| crystal | space group | system | functional | remark | result |
|---|---|---|---|---|---|
| gas-phase reaction ReCl3 → ReCl2 + Cl | - | - | ωB97M-V//PBE0-D3(BJ) | a ground state's spin is unsure | ΔH_diss(298 K) of the bond 316.8 kJ mol⁻¹; Gibbs free energy change of the reaction at 298 K and 1 bar 285 kJ mol⁻¹; Gibbs free energy change of the reaction at 500 K and 1 bar 263 kJ mol⁻¹; Gibbs free energy change of the reaction at 700 K and 1 bar 241 kJ mol⁻¹ |
| CuAl2 | I4/mcm | W on Cu's site | LAK + defect scattering theory | not checked against measurements | Δρ0,avg/c in the dilute limit 19.4 μΩ cm per at.% |
| initially bare α-quartz SiO2(0001), closed by siloxane bridges, after replacing 1.4 O per nm² by 2 Cl each | - | reaction O(surface) + Cl2(g) → 2 Cl(surface) + 1/2 O2(g), 1.44 nm² cell | HSE06//r2SCAN+rVV10 | not checked against measurements; a rebuilt layer, which a real surface needn't reach | mean reaction energy between zero coverage and this coverage 1.03 eV |
| OH⁻ formation from ZrCl₂(OH) by gas-phase DEA with loss of neutral ZrCl₂ | - | - | PBE0-D3(BJ)//ωB97X-D3(BJ) | not checked against measurements | reaction threshold energy from thermochemistry at 0 K 3.97 eV |